Computed values

crystal	case	functional	remark	lg(r_net / s⁻¹) per site, competing pathways excluded, T = 150 °C	lg(r_net / s⁻¹) per site, competing pathways excluded, T = 250 °C	lg(r_net / s⁻¹) per site, competing pathways excluded, T = 350 °C
bare C54-TiSi2(001)	reaction Ru(tmm)(CO)3 → Ru(tmm)(CO)2* + CO* (Ru(tmm)(CO)3 = tricarbonyl(trimethylenemethane)ruthenium) at a full inhibitor layer of trimethoxy(propyl)silane (bound by Si(nPr)(OMe)3 → SiC5H13O2* + CH3O*; 1.3 per nm²), 1.57 nm² cell, gas at 10 Pa	transition-state theory on optB88-vdW//r²SCAN+rVV10	not checked against measurements; from a constrained structure, not a true saddle; the inhibitors move aside, over an unknown barrier; the product can fall back, so it assumes a further step that takes 1 s; the slab has a lower form; the top may be a constrained point on the way into the layer; with estimated vibrations	-0.9	-3.7	-5.5